Crystal  Space group  Case  measured  Functional  Result
anti-litharge CuI  -  +2% uniaxial deformation along [110]  unstrained CuI (γ, zincblende, F-43m): band gap = 3.12 eV (0 K, direct)  GW (G0W0@PBE)  calculated smallest direct gap 2.275 eV
Zn$_2$SnGeO$_6$  R3, rhombohedral  under biaxial strain of +2.25% in the (0001) plane  -  r²SCAN  volume 11.0 Å³/atom
SnSiO$_4$  I4$_1$md, tetragonal  -  -  LDA  formation energy -2.48 eV/atom
Sn$_2$GeSiO$_8$  P2/m, monoclinic  -  -  HSE06@PBE  calculated band gap 3.30 eV